DFT results

Within r2SCAN+D3(BJ), a Zr dopant on a vanadium site (Zr_V) in α-V2O5 (space group Pmmn) (1 of 8 replaced) is found to have a total spin magnetic moment of the cell of 1 μ_B and a largest local magnetic moment (spin contribution) of 0.818 μ_B.
A Co dopant on a Fe site (Co_Fe) in a sheet of Fe2NiTe2 (1 of 8 replaced) was studied in GGA-PBEsol, where its lattice constant a equals 4.535 Å, its lattice parameter b equals 5.926 Å, its thickness between the outermost atoms equals 3.751 Å, its mean dopant–nearest-neighbour distance equals 2.254 Å and its areal strain based on area per atom equals -0.525 %.
Y4Si3Ge3 (space group Cm) was studied in vdW-DF-cx (remark: doubtful: it includes the strain energy of another functional's geometry), where its energy of mixing ΔE_mix (reference states: Y2Ge3 and Y2Si3, both in space group Immm) equals 6.477 meV/atom.
Mn2CuCoSe4 (space group P-42m) was studied in TM (remark: doubtful: it includes the strain energy of another functional's geometry), where its formation energy from the elements equals -0.29 eV atom⁻¹.
Within r²SCAN, neutral interstitial H (H_i) in Sn3Si5C2Ge6 (space group P1) (32 atoms per supercell) is found to have a maximum displacement of a host atom from its unrelaxed position of 1.249 Å.
Within r2SCAN+D3(BJ)-ATM, a (110)-oriented ZnAl3 surface (space group P4/mmm) (10.0 Å thick layer) is found to have a work function of 4.42 eV.
a (010)-oriented CoAsS surface (space group Pmn21) (4.5 Å thick layer) was studied in vdW-DF2, where its work function equals 4.70 eV.
Within HISS, neutral Sb on the P site (Sb_P) in Ti4N2PSb (space group P-6m2) (32 atoms per supercell) is found to have an electronic DOS in a window of about ±0.4 eV centered on the Fermi energy of 0.345 states/eV per atom.
Nb5Pd4Au (space group P4/mmm) was studied in GGA-PBEsol, where its softest optical mode frequency at q = 0 (negative if unstable) equals 50.86 cm^-1.
Neutral Ag on the Sb site (Ag_Sb) in Au2AgInSb (space group P3m1) (30 atoms per supercell) was studied in r2SCAN+SOC, where its electronic DOS in a window of about ±0.4 eV centered on the Fermi energy equals 0.337 states/eV per atom.
Within GGA-PBEsol, Sr6Zn5Al (space group P2/m) is found to have an electronic DOS in a window of about ±0.4 eV centered on the Fermi energy of 0.675 states/eV per atom.
A Sn dopant on a Sb site (Sn_Sb) in Sc3Sb2Te (space group C2/m) (1 of 10 replaced) was studied in r²SCAN, where its substitution energy equals 0.84 eV.
CsRb2Ag3Bi2 (space group R-3m) was studied in HSE, where its calculated largest spacing between adjacent energy levels near the Fermi level equals 1.578 eV and its calculated energy gap between occupied and unoccupied states equals 1.578 eV.
a (100)-oriented ScSeS surface (space group P21) (14.7 Å thick layer) was studied in r²SCAN (remark: doubtful: differences from other cells or methods may come from unequal k-meshes, smearings or other settings), where its specific surface energy equals 0.59 J m⁻².
Hf substituting for Ti (next to 1 Ti, 12 V and 3 Zr) in ZrTi3V8 (space group P3m1) (1 in 9) was studied in optPBE-vdW, where its electronic DOS in a window of about ±0.4 eV centered on the Fermi energy equals 1.679 states/eV per atom.
Within r2SCAN+SOC, MoB (space group Pnma) is found to have a formation energy from the elements of -0.48 eV atom⁻¹. When MoB (phase not stated) is measured, the formation enthalpy is -21 kcal/mol (298 K).
Within r²SCAN, a (110)-oriented ZrNbRu2 surface (space group Fm-3m) (9.0 Å thick layer) is found to have an average nearest-neighbor distance of 2.663 Å, a z_max − z_min of the slab's atomic positions of 7.230 Å and a shortest nearest-neighbor distance of 2.552 Å.
Within MACE-MPA-0 (machine-learned potential), GdFeSi (space group P4/nmm) is found to have an atomic volume of 17.9 Å³/atom.
As substituting for Se in Zr3Se2Te4 (space group P-3m1) (1 in 8) was studied in HSE06+D3(BJ), where its electronic DOS in a window of about ±0.4 eV centered on the Fermi energy equals 0.166 states/eV per atom.
Within HSE, the (0001) surface of CoNi2Al4 (space group R-3m) (12.9 Å film) is found to have a work function of 4.42 eV.
Within DFT-LDA, Ba substituting for Y in CaYCuTe3 (space group Cmcm) (1 in 6) is found to have a calculated largest spacing between adjacent energy levels near the Fermi level of 0.571 eV and a calculated energy gap between occupied and unoccupied states of 0.000 eV.
Within r2SCAN+rVV10, Re substituting for Al in Cr2AlC MAX phase (space group P63/mmc) (1 in 8) (remark: doubtful: the cells may be in different spin or electronic states, so their differences needn't come from the stated change) is found to have a substitution energy of 0.08 eV.
Within HSE, the (110) surface of TiNb2Ru3 (space group P4/mmm) (8.6 Å film) (remark: doubtful: it includes the strain energy of another functional's geometry) is found to have a specific surface energy of 2.45 J m⁻².
Within GGA-PBEsol, an As dopant on an O site (As_O) in cubic ReO3 (1 of 24 replaced) is found to have an electronic DOS in a window of about ±0.4 eV centered on the Fermi energy of 0.264 states/eV per atom.
SrNbO3 (space group R-3c) was studied in HSE, where its calculated Eg equals 0.00 eV.
Within OFR2, Cd substituting for Ga in SrAu2ZnGa (space group I-4m2) (1 in 5) is found to have an electronic DOS in a window of about ±0.4 eV centered on the Fermi energy of 0.450 states/eV per atom.
a (101)-oriented VWSn surface (space group I4/mmm) (12.5 Å thick layer) was studied in HISS, where its work function equals 3.87 eV.
Neutral Pd on the Sb site (Pd_Sb) in Hf3Zr3PdSb2 (space group P31m) (27-atom cell, μi = μi(pure element)) was studied in HSE (remark: doubtful: it includes the strain energy of another functional's geometry), where its ΔEf equals 1.86 eV.
FeIr3Ag2Rh10 (space group P4mm) (pair arrangement: intermediate) was studied in HSE, where its electronic DOS in a window of about ±0.4 eV centered on the Fermi energy equals 0.749 states/eV per atom, its electron spin polarization in an energy window around EF equals -7.87 % and its largest local magnetic moment (spin contribution) equals 3.665 μ_B.
C substituting for N (site 3 of 6) in Zr3Ti2NbN6 (space group P3m1) (16.7% C) was studied in HSEsol, where its electronic DOS in a window of about ±0.4 eV centered on the Fermi energy equals 0.275 states/eV per atom.
Within optB88-vdW, LaRuPd2Al4 (space group R-3m) is found to have an electronic DOS in a window of about ±0.4 eV centered on the Fermi energy of 0.414 states/eV per atom.
MgCu2SiSSe3 (space group Cm) was studied in r2SCANh, where its calculated largest spacing between adjacent energy levels near the Fermi level equals 2.144 eV and its calculated energy gap between occupied and unoccupied states equals 2.144 eV.